When a Zn atom (bonded to 4 O; 3.57 Å from the defect) at an O vacancy holding one H (charge -1; as H on metal; the missing O was bonded to 1 In and 3 Zn; nearest metals Zn at 1.8 Å, Zn at 2.0 Å, Zn at 2.2 Å, In at 2.7 Å and Zn at 3.0 Å) in amorphous In-Zn oxide (In:Zn = 1:5) is calculated with DFT (r2SCAN) (remark: such values missed their lab check; a learned potential made the glass; it may ionize in a larger cell; metals trap two of the electrons, and in HSE06 such forms are almost never as stable as charge +1; includes a lasting rearrangement of the glass), the quadrupole coupling C_Q of ⁶⁷Zn is 14.9 MHz and the field-gradient asymmetry η is 0.49.